Calculated properties

Within MS2, MoIrSi (P-62m) is found to have a DOS near E_F (about ±0.2 eV) of 0.863 states/eV per atom. ordered Sn0.375Ge0.375Si0.25 (R3m) was studied in PET-MAD-S 1.6 (machine-learned potential), where its cell volume per atom equals 26.5 Å³ per atom. MoW6Al (P4/mmm) was studied in MACE-MPA-0 (machine-learned potential), where its lowest optical phonon frequency at Γ (imaginary shown as negative) equals 109.0 1/cm. Within HSE06 hybrid DFT, Ti2Pd4Ni2B (I4/mmm) is found to have a calculated E_g of 0.00 eV.